PBEsol on HSE06 geometries run on wurtzite AlN in P63mc, Ge on Al's site next to a vacancy of Al, charge -1, spin 1/2, about Cs symmetry, nucleus: Al with 4 N at 1.89 to 1.91 Å, 2.79 Å from the atom with the most spin finished: ²⁷Al quadrupolar coupling constant = 2.73 MHz, Voronoi atomic spin population ρ = 0.001 electrons
PBEsol on HSE06 geometries run on α-Al2O3, Cr dopant on an Al site, charge -2, spin 5/2, about C3 symmetry, nucleus: Al with 6 O at 1.78 to 2.02 Å, 3.01 Å from the atom with the most spin, mean of 3 alike finished: ²⁷Al quadrupolar coupling constant = -5.78 MHz, Voronoi atomic spin population ρ = 0.011 electrons